DFT results

compound	case	method	remark	harmonic frequency ω of the band's lowest-frequency mode [cm⁻¹]	highest harmonic frequency in the band [cm⁻¹]
H-covered Si(001)-2×1	band of the bend of GeH bonded to Ge and two Si (4 modes per cell) at the reacting site after the step H* + H* → H2(g) (with one atom from each of two neighbouring top atoms that aren't dimerised (GeH-H and GeH-H); each site atom also has an outer H), 2.4 nm² cell	r2SCAN+rVV10	the product may have lower forms	540	575